Calculations on ordered LaTe0.5S0.5 (R-3m) with SevenNet-l3i5 (machine-learned potential) yield an average volume per atom of 30 Å³/atom.

With WC, we obtain for Ba2 H2 Se1 (I4/mmm) (biaxial ε∥ = +0.5%, (100) plane) an average volume per atom of 24 Å³/atom.

With PBEsol, we obtain for LiLuPtSn (F-43m) an average volume per atom of 18 Å³/atom.

With r²SCAN+rVV10, we obtain for SnPb3F4Br4 (Cm) (remark: doubtful: the cells may differ in a second way, such as a distortion that only some of them made, so their differences needn't come from the stated change) an average volume per atom of 26 Å³/atom.

Calculations on W3MoS8 (Pmm2) with LDA yield an average volume per atom of 17 Å³/atom.

Calculations on NiCuAl (Imm2) with r²SCAN+rVV10 yield an average volume per atom of 12 Å³/atom.

Calculations on Ba3 Ge1 O2 S3 (Cmm2) with MACE-MPA-0 (machine-learned potential) yield an average volume per atom of 27 Å³/atom.

Calculations on B2 Hf1 Zr2 (C2/m) with HSE06 yield an average volume per atom of 17 Å³/atom.